Relaxed structures from a DFT study of an ordered monolayer of the amine C6H7N (R-NH2 → RNH2*, R = phenyl) on bare Cu(100)

They can include metastable forms, forms that only their symmetry keeps from distorting, and reference structures, such as a clean host or a free molecule. Many lattices were held, and may come from another functional. Learned potentials proposed many of the starting structures, and made any amorphous part.

A slab (12 C, 24 Cu, 14 H and 2 N atoms), relaxed in rev-vdW-DF2 with the first 12 atoms held:
52
Lattice="-5.035 5.035 0 -2.5175 -5.035 0 0 0 30" pbc="T T F"
Cu -3.776 -1.259 1
Cu -1.259 -1.259 1
Cu -6.294 1.259 1
Cu -3.776 1.259 1
Cu -1.259 1.259 1
Cu -3.776 3.776 1
Cu -2.518 -2.517 2.78
Cu -5.035 0 2.78
Cu -2.518 0 2.78
Cu 0 0 2.78
Cu -5.035 2.518 2.78
Cu -2.518 2.518 2.78
Cu -3.777 -1.268 4.6
Cu -1.243 -1.247 4.636
Cu -6.313 1.246 4.632
Cu -1.247 1.246 4.64
Cu -3.771 1.268 4.602
Cu -3.789 3.786 4.641
Cu -2.523 -2.481 6.404
Cu -5.003 -0.009 6.379
Cu -2.535 0.011 6.407
Cu -5.046 2.475 6.402
Cu -2.521 2.514 6.418
Cu -5.032 5.028 6.542
N -7.487 0.055 8.758
H -6.86 0.859 8.87
H -4.949 -0.7 8.994
H -0.897 0.315 8.988
C -5.66 -1.403 9.441
C -4.515 3.921 9.417
H -4.132 -2.79 10.023
H -1.457 -1.779 10
C -2.691 2.448 10.025
C -5.423 3.015 9.987
C -3.59 1.544 10.598
C -4.957 1.84 10.582
H -3.239 0.613 11.055
H -5.666 1.158 11.059
H -0.989 0.757 11.83
H -4.087 -1.915 12.249
C -2.746 -4.156 12.607
H -4.73 3.831 12.584
N -3.182 -1.757 12.689
C -7.049 -0.228 13.035
C -2.515 -2.883 13.166
H -3.189 -0.95 13.309
C -6.08 -0.099 14.035
C -1.541 -2.763 14.176
H -5.531 -0.975 14.387
H -1.351 -1.783 14.622
C -5.854 1.16 14.6
H -5.112 1.279 15.394

A slab (12 C, 24 Cu, 14 H and 2 N atoms), relaxed in rev-vdW-DF2 with the first 12 atoms held:
52
Lattice="-5.035 5.035 0 -2.5175 -5.035 0 0 0 30" pbc="T T F"
Cu -3.776 -1.259 1
Cu -1.259 -1.259 1
Cu -6.294 1.259 1
Cu -3.776 1.259 1
Cu -1.259 1.259 1
Cu -3.776 3.776 1
Cu -2.518 -2.517 2.78
Cu -5.035 0 2.78
Cu -2.518 0 2.78
Cu 0 0 2.78
Cu -5.035 2.518 2.78
Cu -2.518 2.518 2.78
Cu -3.764 -3.788 4.639
Cu -3.778 -1.268 4.598
Cu -1.243 -1.246 4.637
Cu -6.313 1.248 4.631
Cu -3.771 1.269 4.602
Cu -3.791 3.787 4.641
Cu -2.521 -2.477 6.401
Cu -5.006 -0.008 6.376
Cu -2.538 0.013 6.404
Cu -5.045 2.476 6.405
Cu -2.517 2.517 6.415
Cu -0.004 -0.004 6.545
N -7.458 0.08 8.742
H -6.816 0.875 8.828
H -4.91 -0.637 9.017
H -0.848 0.36 9.028
C -5.618 -1.356 9.442
C -4.476 3.948 9.393
H -1.421 -1.807 9.885
C -5.382 3.013 9.918
H -4.081 -2.733 10.044
C -2.64 2.494 10.015
C -3.538 1.558 10.534
C -4.909 1.829 10.484
H -5.619 1.103 10.887
H -3.179 0.619 10.965
N -3.018 -3.995 12.227
H -3.906 -3.505 12.333
H -2.234 -3.347 12.322
H -5.785 -0.241 12.785
C -0.383 -0.123 12.994
C -6.677 -0.717 13.201
H -2.504 -0.284 13.405
C -1.52 -0.749 13.537
C -4.049 3.135 13.927
H -3.06 2.696 14.088
C -1.396 -1.931 14.269
C -5.18 2.514 14.466
H -2.287 -2.386 14.709
H -5.089 1.595 15.048

A slab (12 C, 24 Cu, 14 H and 2 N atoms), relaxed in rev-vdW-DF2 with the first 12 atoms held:
52
Lattice="5.035 0 0 0 7.5525 0 0 0 30" pbc="T T F"
Cu 1.259 1.259 1
Cu 3.776 1.259 1
Cu 1.259 3.776 1
Cu 3.776 3.776 1
Cu 1.259 6.294 1
Cu 3.776 6.294 1
Cu 0 0 2.78
Cu 2.518 0 2.78
Cu 0 2.518 2.78
Cu 2.518 2.518 2.78
Cu 0 5.035 2.78
Cu 2.518 5.035 2.78
Cu 1.241 1.25 4.639
Cu 3.784 1.251 4.635
Cu 1.261 3.773 4.616
Cu 3.782 3.773 4.614
Cu 1.24 6.303 4.643
Cu 3.793 6.307 4.643
Cu 2.505 0.002 6.389
Cu 2.521 2.512 6.418
Cu 5.034 2.532 6.41
Cu 0.001 5.011 6.427
Cu 2.535 5.033 6.376
Cu 5.009 0.016 6.569
H 1.551 5.411 8.556
N 0.05 0.033 8.786
H 1.015 0.351 8.927
H 4.45 0.775 9.093
C 0.634 5.247 9.135
H 1.022 3.154 9.408
C 4.816 6.33 9.398
C 0.347 3.982 9.647
C 3.681 6.129 10.191
C 4.249 3.782 10.438
H 3.008 6.968 10.399
C 3.411 4.864 10.716
H 4.018 2.787 10.829
H 2.521 4.723 11.335
N 1.52 1.408 11.769
H 1.426 2.424 11.769
H 2.502 1.142 11.877
H 1.65 6.402 12.444
C 0.675 0.76 12.687
C 0.842 6.942 12.944
H 4.553 2.524 13.181
C 4.673 1.447 13.342
C 0.001 6.281 13.834
H 0.156 5.215 14.025
C 3.828 0.773 14.228
C 4.001 6.964 14.48
H 3.03 1.323 14.734
H 3.34 6.445 15.176

A slab (12 C, 28 Cu, 14 H and 2 N atoms), relaxed in rev-vdW-DF2 with the first 14 atoms held:
56
Lattice="-7.5525 2.5175 0 -2.5175 -5.035 0 0 0 30" pbc="T T F"
Cu -3.776 -3.776 1
Cu -8.811 -1.259 1
Cu -6.294 -1.259 1
Cu -3.776 -1.259 1
Cu -1.259 -1.259 1
Cu -6.294 1.259 1
Cu -3.776 1.259 1
Cu -7.553 -2.517 2.78
Cu -5.035 -2.518 2.78
Cu -2.518 -2.518 2.78
Cu -7.553 0 2.78
Cu -5.035 0 2.78
Cu -2.518 0 2.78
Cu 0 0 2.78
Cu -3.766 -3.784 4.632
Cu -8.829 -1.285 4.632
Cu -6.277 -1.243 4.638
Cu -3.794 -1.248 4.636
Cu -1.244 -1.247 4.619
Cu -3.793 1.25 4.635
Cu -6.29 1.253 4.674
Cu -7.517 -2.491 6.416
Cu -5.024 -2.549 6.413
Cu -2.529 -2.49 6.4
Cu -7.606 -0.017 6.381
Cu -2.515 -0.007 6.387
Cu -5.009 -0.001 6.577
Cu -7.515 2.5 6.557
H -3.216 -3.797 8.555
H -6.376 -0.391 8.564
N -5.486 0.094 8.741
N -2.988 -4.754 8.858
H -1.345 -0.249 8.942
H -5.687 1.089 8.893
H -5.219 -2.508 9.23
H -8.39 -0.761 9.328
C -4.783 -0.48 9.834
C -9.764 -2.259 10.042
C -4.738 -1.873 9.983
C -8.649 -1.416 10.169
H -6.738 -3.614 10.68
C -4.167 0.336 10.787
H -0.926 -1.222 11.021
C -4.128 -2.428 11.107
C -7.597 1.936 11.109
H -4.122 -3.509 11.235
C -7.924 -1.393 11.362
H -7.057 -0.735 11.452
C -3.555 -0.23 11.907
C -3.538 -1.615 12.079
C -6.869 1.97 12.298
C -8.294 -2.205 12.436
H -3.108 0.424 12.66
H -3.069 -2.065 12.957
H -7.166 1.321 13.126
H -7.721 -2.18 13.366

A slab (12 C, 28 Cu, 14 H and 2 N atoms), relaxed in rev-vdW-DF2 with the first 14 atoms held:
56
Lattice="-7.5525 2.5175 0 -2.5175 -5.035 0 0 0 30" pbc="T T F"
Cu -3.776 -3.776 1
Cu -8.811 -1.259 1
Cu -6.294 -1.259 1
Cu -3.776 -1.259 1
Cu -1.259 -1.259 1
Cu -6.294 1.259 1
Cu -3.776 1.259 1
Cu -7.553 -2.517 2.78
Cu -5.035 -2.518 2.78
Cu -2.518 -2.518 2.78
Cu -7.553 0 2.78
Cu -5.035 0 2.78
Cu -2.518 0 2.78
Cu 0 0 2.78
Cu -6.293 -3.77 4.607
Cu -6.297 -1.251 4.609
Cu -3.771 -1.267 4.609
Cu -3.757 -3.795 4.655
Cu -8.835 -1.278 4.664
Cu -1.234 -1.244 4.653
Cu -6.308 1.283 4.662
Cu -7.509 -2.526 6.424
Cu -5.022 -2.505 6.415
Cu -2.512 -2.483 6.417
Cu -7.551 -0.037 6.405
Cu -5.044 -0.006 6.402
Cu -2.558 0.016 6.388
Cu -10.034 -2.515 6.663
H -6.342 -0.758 8.665
H -1.388 -0.199 8.673
H -3.143 -2.577 8.765
N -0.364 -0.216 8.794
H -4.541 0.955 8.785
H -7.667 1.332 9.058
C -2.701 -2.965 9.694
N -6.55 -0.558 9.652
C -2.499 -4.341 9.843
C -4.494 0.719 9.857
H -7.129 -1.288 10.071
H -5.27 -3.097 10.2
C -5.473 -0.12 10.423
H -2.562 -1.026 10.615
C -6.015 -3.755 10.652
C -2.372 -2.093 10.73
C -9.516 -2.31 11.04
H -6.876 1.653 11.183
C -5.409 -0.393 11.802
C -1.819 -2.576 11.919
C -3.443 1.017 12.026
C -9.168 -1.43 12.068
H -6.16 -1.048 12.251
H -5.17 -3.578 12.638
C -4.405 0.174 12.589
H -1.563 -1.881 12.722
H -8.75 -1.834 12.994
H -4.373 -0.055 13.658

A slab (12 C, 28 Cu, 14 H and 2 N atoms), relaxed in rev-vdW-DF2 with the first 14 atoms held:
56
Lattice="-7.5525 2.5175 0 -2.5175 -5.035 0 0 0 30" pbc="T T F"
Cu -3.776 -3.776 1
Cu -8.811 -1.259 1
Cu -6.294 -1.259 1
Cu -3.776 -1.259 1
Cu -1.259 -1.259 1
Cu -6.294 1.259 1
Cu -3.776 1.259 1
Cu -7.553 -2.517 2.78
Cu -5.035 -2.518 2.78
Cu -2.518 -2.518 2.78
Cu -7.553 0 2.78
Cu -5.035 0 2.78
Cu -2.518 0 2.78
Cu 0 0 2.78
Cu -3.772 -1.265 4.61
Cu -6.299 -1.248 4.61
Cu -3.777 1.253 4.608
Cu -3.76 -3.799 4.659
Cu -8.834 -1.272 4.655
Cu -1.233 -1.24 4.666
Cu -6.312 1.278 4.658
Cu -7.515 -2.534 6.394
Cu -5.027 -2.51 6.398
Cu -2.518 -2.48 6.409
Cu -7.555 -0.034 6.422
Cu -5.044 -0.011 6.422
Cu -2.557 0.011 6.425
Cu -0.034 -0.003 6.667
H -8.72 -2.265 8.703
H -3.809 -1.739 8.652
H -5.612 -3.449 8.801
N -9.747 -2.274 8.798
H -6.959 0.087 8.774
H -2.47 -3.826 9.052
N -3.587 -1.936 9.636
C -7.408 0.474 9.7
C -7.613 1.849 9.847
C -5.643 -3.21 9.872
H -3.005 -1.202 10.044
H -4.866 0.611 10.238
C -4.654 -2.371 10.423
H -7.55 -1.465 10.628
C -7.741 -0.397 10.737
C -4.113 1.268 10.682
C -0.601 -0.18 11.042
H -3.238 -4.142 11.183
C -4.701 -2.094 11.802
C -8.303 0.086 11.921
C -6.666 -3.501 12.056
C -0.956 -1.059 12.068
H -3.942 -1.44 12.239
C -5.695 -2.658 12.603
H -8.565 -0.608 12.722
H -4.931 1.096 12.68
H -1.379 -0.655 12.992
H -5.71 -2.426 13.672

A slab (12 C, 32 Cu, 14 H and 2 N atoms), relaxed in rev-vdW-DF2 with the first 16 atoms held:
60
Lattice="-7.5525 5.035 0 -2.5175 -5.035 0 0 0 30" pbc="T T F"
Cu -3.776 -3.776 1
Cu -6.294 -1.259 1
Cu -3.776 -1.259 1
Cu -1.259 -1.259 1
Cu -8.811 1.259 1
Cu -6.294 1.259 1
Cu -3.776 1.259 1
Cu -6.294 3.776 1
Cu -5.035 -2.518 2.78
Cu -2.517 -2.518 2.78
Cu -7.552 0 2.78
Cu -5.035 0 2.78
Cu -2.518 0 2.78
Cu 0 0 2.78
Cu -7.552 2.518 2.78
Cu -5.035 2.518 2.78
Cu -3.804 -3.787 4.62
Cu -6.31 -1.278 4.624
Cu -3.759 -1.239 4.623
Cu -1.271 -1.241 4.625
Cu -8.81 1.263 4.583
Cu -6.274 1.27 4.626
Cu -6.282 3.751 4.625
Cu -3.779 1.262 4.671
Cu -2.543 -2.552 6.374
Cu -5.024 -2.492 6.397
Cu -10.012 0 6.359
Cu -7.535 0.023 6.376
Cu -5.049 -0.026 6.388
Cu -7.61 2.522 6.386
Cu -2.515 0.018 6.549
Cu -5.071 2.534 6.562
H -1.781 -1.275 8.592
N -1.957 -0.269 8.716
H -1.049 0.203 8.783
H -7.287 0.98 8.785
H -4.723 1.407 8.807
N -5.027 2.389 8.779
H -6.743 -2.06 9.03
H -4.257 -1.468 9.205
C -7.271 1.784 9.532
C -6.146 2.613 9.628
C -2.806 0.007 9.814
C -4.004 -0.711 9.957
H -9.231 1.331 10.285
C -8.362 1.987 10.379
H -4.068 -3.475 10.643
H -7.803 -0.707 10.619
C -6.149 3.663 10.554
C -2.486 1.003 10.746
C -4.846 -0.449 11.039
H -5.764 -1.028 11.155
C -8.348 3.004 11.336
C -7.237 3.849 11.408
C -3.34 1.261 11.82
H -1.65 -1.878 11.999
C -4.523 0.536 11.977
H -7.212 4.662 12.139
H -3.067 2.029 12.548
H -5.192 0.741 12.815

A slab (12 C, 32 Cu, 14 H and 2 N atoms), relaxed in rev-vdW-DF2 with the first 16 atoms held:
60
Lattice="5.035 0 0 0 10.07 0 0 0 30" pbc="T T F"
Cu 1.259 1.259 1
Cu 3.776 1.259 1
Cu 1.259 3.776 1
Cu 3.776 3.776 1
Cu 1.259 6.294 1
Cu 3.776 6.294 1
Cu 1.259 8.811 1
Cu 3.776 8.811 1
Cu 0 0 2.78
Cu 2.518 0 2.78
Cu 0 2.518 2.78
Cu 2.518 2.518 2.78
Cu 0 5.035 2.78
Cu 2.518 5.035 2.78
Cu 0 7.553 2.78
Cu 2.518 7.553 2.78
Cu 1.242 1.254 4.628
Cu 3.79 1.252 4.626
Cu 1.273 3.783 4.625
Cu 3.762 3.781 4.627
Cu 1.275 6.281 4.62
Cu 3.763 6.283 4.622
Cu 1.244 8.822 4.622
Cu 3.792 8.824 4.62
Cu 2.518 2.485 6.399
Cu 0 2.55 6.4
Cu 5.032 5.038 6.36
Cu 0.006 7.528 6.378
Cu 2.523 7.577 6.378
Cu 2.511 10.067 6.36
Cu 0.025 0.013 6.545
Cu 2.546 5.021 6.542
H 1.599 5.958 8.644
H 4.103 9.154 8.649
N 2.104 5.066 8.696
N 4.616 10.041 8.698
H 3.923 0.724 8.781
H 1.405 4.32 8.779
H 3.966 6.902 9.209
H 1.438 8.198 9.205
C 0.524 0 9.761
C 3.046 5.033 9.759
C 3.956 6.083 9.937
C 1.432 9.017 9.934
H 4.886 1.909 10.499
H 2.365 3.124 10.493
C 0.552 1.083 10.645
C 3.067 3.948 10.642
C 4.839 6.064 11.019
C 2.317 9.031 11.014
H 0.495 6.897 11.164
H 3.009 8.198 11.154
C 1.439 1.09 11.722
C 3.952 3.937 11.722
C 2.322 0.027 11.918
C 4.838 4.997 11.922
H 1.427 1.933 12.418
H 3.936 3.093 12.417
H 3.014 0.026 12.763
H 0.492 4.996 12.769

A slab (12 C, 32 Cu, 14 H and 2 N atoms), relaxed in rev-vdW-DF2 with the first 16 atoms held:
60
Lattice="-7.5525 5.035 0 -2.5175 -5.035 0 0 0 30" pbc="T T F"
Cu -3.776 -3.776 1
Cu -6.294 -1.259 1
Cu -3.776 -1.259 1
Cu -1.259 -1.259 1
Cu -8.811 1.259 1
Cu -6.294 1.259 1
Cu -3.776 1.259 1
Cu -6.294 3.776 1
Cu -5.035 -2.518 2.78
Cu -2.517 -2.518 2.78
Cu -7.552 0 2.78
Cu -5.035 0 2.78
Cu -2.518 0 2.78
Cu 0 0 2.78
Cu -7.552 2.518 2.78
Cu -5.035 2.518 2.78
Cu -3.772 -3.773 4.597
Cu -1.259 -1.268 4.609
Cu -6.277 -1.238 4.646
Cu -3.789 -1.245 4.638
Cu -3.8 1.245 4.631
Cu -8.806 1.259 4.614
Cu -6.291 3.775 4.61
Cu -6.285 1.241 4.652
Cu -5.037 -2.559 6.377
Cu -2.523 -2.529 6.408
Cu -7.59 0.02 6.424
Cu -2.483 -0.008 6.379
Cu -0.005 -0.001 6.409
Cu -7.552 2.529 6.416
Cu -5.038 2.544 6.387
Cu -5.025 0.015 6.591
H -7.186 -1.561 8.711
H -1.374 -1.213 8.673
N -4.868 -0.222 8.744
H -4.59 -1.211 8.763
H -4.177 -3.877 9.123
H -4.054 0.319 9.062
C -7.173 -0.723 9.421
N -1.833 -1.467 9.552
C -6.01 0.045 9.564
H -1.607 -2.41 9.87
H -6.687 3.997 10.053
C -8.303 -0.435 10.185
C -1.923 0.886 10.154
C -1.98 -0.479 10.512
C -5.986 1.096 10.488
H -5.072 1.682 10.622
H -4.636 -2.106 10.82
C -4.691 -3.159 11.105
C -8.282 0.611 11.112
C -7.117 1.371 11.261
H -9.167 0.815 11.723
C -2.264 -0.808 11.854
H -7.08 2.185 11.99
H -2.308 -1.859 12.15
C -2.476 1.542 12.428
C -2.51 0.192 12.792
H -5.191 -2.71 13.163
H -2.733 -0.09 13.823
